DFT results

Cd$_{2}$AsI [I$\bar{4}$2d] by r²SCAN+rVV10 => energy of formation -0.35 eV/atom
Ba2InSbO6 [Fm-3m] by HSE => computed band gap 2.71 eV